First-principles data

[GGA-PBEsol] As4 Co3 Ir1 Ti4 in No. 215: energy of formation = -0.9 eV/atom
[HSE] MnFe7 in Fm-3m: energy of formation = 0.1 eV/atom
[PET-OMat-S (machine-learned potential)] Co6 Fe1 Ge1 in No. 187: energy of formation = 0.0 eV/atom
[DFT-LDA] Cu2As2SeS in Pc (remark: doubtful: it includes the strain energy of another functional's geometry): energy of formation = -0.1 eV/atom
[r²SCAN] Pb7 Se8 Sn1 in No. 225: energy of formation = -0.6 eV/atom
[WC] Ga3 O1 in No. 182 (remark: doubtful: it includes the strain energy of another functional's geometry): energy of formation = -0.4 eV/atom
[r²SCAN] Ag3 Sn1 in No. 194: energy of formation = 0.0 eV/atom; vs lab value: Ag3 Sn1 (ε, Pmmn): formation enthalpy = -16.7 kJ/mol, or -0.0433 eV/atom (298 K, nominal composition Ag0.744Sn0.256, tin solution calorimetry)
[DFT-LDA] Ir2 Ru1 Si2 in No. 164: energy of formation = -0.6 eV/atom
[PET-MAD-S 1.6 (machine-learned potential)] Al4 In2 P5 Sb1 in No. 156: energy of formation = -0.5 eV/atom
[GGA-PBEsol] Al3 Hf3 Pd1 Rh2 in No. 189: energy of formation = -0.8 eV/atom
[HSE] Pb2 Ti1 Zn1 in No. 123: energy of formation = 0.2 eV/atom
[r²SCAN] Ge1 Hg1 Se1 in No. 31 (remark: doubtful: it relaxed to a cell whose proportions differ from the given one's by over 8%): energy of formation = -0.1 eV/atom
[r²SCAN] Mo1 Se1 Te1 in No. 186 (remark: doubtful: it includes the strain energy of another functional's geometry): energy of formation = -0.5 eV/atom
[DFT-LDA] Ga3Al3N5P in Pmm2 (remark: doubtful: it includes the strain energy of another functional's geometry): energy of formation = -1.1 eV/atom
[HSE] Mg2Cd5O7 in Imm2 (remark: doubtful: it includes the strain energy of another functional's geometry): energy of formation = -1.5 eV/atom
[mBEEF] Mn1 O6 Ru1 Sr2 in No. 127 (remark: doubtful: it includes the strain energy of another functional's geometry): energy of formation = -2.3 eV/atom